Calculated properties

At the r2SCAN+rVV10 level, a substrate-free ZrO2 film with a thickness of 8 cation layers, cut parallel to the (011) plane of the polar Pca21 crystal (Ps along c, 1 × (Cl⁻ on the + face, H⁺ on the − face) adsorbed per cell of area 38 Å²) (remark: not checked against measurements; the bare film is only metastable) shows an E_ads per charge pair put on the faces of the bare film by taking up HCl (negative if favourable) of -3.255 eV.
At the one-shot HSE06 on r2SCAN+rVV10 orbitals and geometries level, a free-standing (100) film of 8 cation layers cut from tetragonal (P42/nmc) Hf0.5Zr0.5O2 (indexed on a 3.6 × 3.6 × 5.2 Å cell, Hf and Zr in alternate planes, with 2 H2O taken up on each face per 37 Å² cell) (remark: the same calculation in r2SCAN+rVV10 missed its lab check; the bare film is only metastable) shows a [E(slab + n H2O) − E(bare slab) − n E(H2O)]/n of -1.636 eV.
According to HSE06 on r2SCAN+rVV10 geometries, a free-standing (101) film of 8 cation layers cut from polar orthorhombic (Pca21) HfO2 (polar axis c, with 1 × (OH⁻ added on the positive face and H⁺ added on the negative face) per 36 Å² cell) (remark: not checked against measurements; the bare film is only metastable) has an E_ads per charge pair put on the faces of the bare film by taking up H2O (negative if favourable) of -3.070 eV.
At the r2SCAN+rVV10 level, the 6-cation-layer free-standing (0001) slab of hexagonal wurtzite AlN (P63mc) ((2×2) cell, Cl⁻(ads) on the + face, H⁺(ads) on the − face, 2 of each per 33 Å²) (remark: not checked against measurements; includes the effect of the field from its faces' net charge; the bare film is only metastable) shows an E_ads per charge pair put on the faces of the bare film by taking up HCl (negative if favourable) of -6.178 eV.